| compound | space group | theory | result |
|---|---|---|---|
| Zr₁₅SnO₃₂ | P1 | r2SCAN0 | volumetric mass density 6.24 g/cm^3; energy relative to the most stable decomposition products 24 meV/atom |
| Th₂Ni₅B₄ | C2/m | r²SCAN | volumetric mass density 9.69 g/cm^3; energy relative to the most stable decomposition products 7 meV/atom; cohesive energy per atom 5.98 eV per atom; density of states at the Fermi level 0.28 per eV per atom |
| GaRuO₄ | Cmmm | r²SCAN | volumetric mass density 6.24 g/cm^3; energy relative to the most stable decomposition products 22 meV/atom; cohesive energy per atom 4.87 eV per atom; density of states at the Fermi level 0.11 per eV per atom |
| Ru₅Ir | P6̄2m | r²SCAN | volumetric mass density 14.20 g/cm^3; energy relative to the most stable decomposition products 0 meV/atom; cohesive energy per atom 6.46 eV per atom; density of states at the Fermi level 0.72 per eV per atom |
| SrYPd2 | Amm2 | r²SCAN | volumetric mass density 6.55 g/cm^3; energy relative to the most stable decomposition products 65 meV/atom; cohesive energy per atom 4.23 eV per atom; density of states at the Fermi level 0.49 per eV per atom |
| PtSeS | P3m1 | r2SCAN+D4 | volumetric mass density 8.43 g/cm^3; energy relative to the most stable decomposition products 11 meV/atom |
| Ba3Cu4Sb4 | Immm | r²SCAN | volumetric mass density 6.77 g/cm^3; energy relative to the most stable decomposition products 115 meV/atom; cohesive energy per atom 3.49 eV per atom; density of states at the Fermi level 0.14 per eV per atom |
| bilayer Ruddlesden–Popper La₃Ni₂O₇ | Cmcm | r²SCAN | volumetric mass density 7.12 g/cm^3; energy relative to the most stable decomposition products -3 meV/atom |
| Nd₈NiCr₇O₂₄ | P1̄ | r2SCAN+U | volumetric mass density 7.05 g/cm^3; energy relative to the most stable decomposition products 6 meV/atom |
| HgInAsSe | R3m | r²SCAN | volumetric mass density 6.72 g/cm^3; energy relative to the most stable decomposition products 12 meV/atom; cohesive energy per atom 2.41 eV per atom |
| KBaAsO₄ | Pnma | r²SCAN | volumetric mass density 4.43 g/cm^3; energy relative to the most stable decomposition products -21 meV/atom; cohesive energy per atom 4.72 eV per atom |
| K2PdSe2 | Immm | r²SCAN | volumetric mass density 4.20 g/cm^3; energy relative to the most stable decomposition products -54 meV/atom; cohesive energy per atom 3.23 eV per atom |